Simulation summary

* Hf2RuPdBi2 (#122), C at the Bi position: HSE (remark: further charges may be stable) (+2/+1) defect level above the top of the valence band 0.18 eV, (+2/+1) defect level below the bottom of the conduction band 0.37 eV
* MgCdSe2 (#8): r²SCAN+rVV10 and r²SCAN m_pol (holes) 1.6 m₀
* Y2AuZn3Al4 (#115): r²SCAN EFG Vzz (Au) -12.9 ×10²¹ V/m², gold electric field gradient (EFG) asymmetry parameter 0.00, magnitude of CQ(Au) 171 MHz, highest nuclear quadrupole resonance frequency of gold 85.5 MHz
* La2Ti4O11 (#15), conduction electrons: HSE06 with spin–orbit coupling (remark: The electrons are so heavy that they may hop rather than move in bands, which the calculation assumes) S at carrier concentration 1e+21 cm⁻³ and T = 300 K -159 uV/K
* alpha-PbO2-type GeO2 (Pbcn), C on O's site: r²SCAN with HSE06 band edges (+4/+2) defect level above the top of the valence band 1.65 eV, (+4/+2) defect level below the bottom of the conduction band 2.33 eV
* Sc2MoPt9 (#123): r²SCAN with spin–orbit coupling Mo orbital magnetic moment (spin quantization axis along c) 0.033 μ_B, μ_orb of Mo (spins ∥ a) 0.002 μ_B
* BaAg2GeS4 (I222): r²SCAN Ag RMS displacement per axis at 0 K 0.055 Å, Ba RMS displacement per axis at 0 K 0.043 Å, Ge RMS displacement per axis at 0 K 0.042 Å, S RMS displacement per axis at 0 K 0.055 Å
* I41md NbAs(001) on I4/mmm Ca2ZnN2(001): r²SCAN+rVV10 interfacial dipole shift 2.85 eV
* Zr6PtAl2 (P-62m): r²SCAN EFG Vzz (Pt) 49.9 ×10²¹ V/m², platinum electric field gradient (EFG) asymmetry parameter 0.00
* RhF4 (P21/c): r²SCAN+rVV10 u_rms(Rh) along a at 298 K 0.093 Å, square root of the b-axis mean-square displacement of Rh at 298 K 0.080 Å, square root of the c-axis mean-square displacement (MSD) of Rh at 298 K 0.071 Å, u_rms(F) along a at 298 K 0.118 Å, square root of the b-axis mean-square displacement of F at 298 K 0.121 Å, square root of the c-axis mean-square displacement (MSD) of F at 298 K 0.116 Å
* NASICON-type calcium titanium phosphate, 300 K: r²SCAN percentage of the inverse lifetime of heat-carrying phonons due to four-phonon collisions 15, coherences' conductivity κC as a percentage of total lattice thermal conductivity 38
* Zr3NbCo8 (#160): r²SCAN with spin–orbit coupling magneto-crystalline anisotropy energy density K_MCA 0.62 MJ/m³, magnetic anisotropy energy (MAE) 0.080 meV per magnetic atom, anisotropy field Ba 2.3 T, magnetic hardness parameter √(K/(μ₀M_s²)) 1.31, upper bound on (BH)_max 91 kJ/m³
* HP-clinoenstatite magnesium metasilicate, Ce at the Mg position, Wyckoff site 4e at 0, 0.73, 0.25, growth conditions giving the lowest defect formation energy: r²SCAN with HSE06 band edges ΔHf (EF = E_VBM + Eg/2) 0.73 eV
* CrGeIrO6 (P42nm), 193Ir Mössbauer spectrum: r²SCAN Ir Mössbauer ΔEQ 3.47 mm/s, EFG Vzz (Ir) 21.9 ×10²¹ V/m², iridium electric field gradient (EFG) asymmetry parameter 0.39
* Ti3NbC4 (#65): r²SCAN F_vib(600 K) -3 meV/atom
* LaPdP (P63/mmc), holes: HSE06 with spin–orbit coupling S at carrier concentration 1e+19 cm⁻³ and T = 900 K -5 uV/K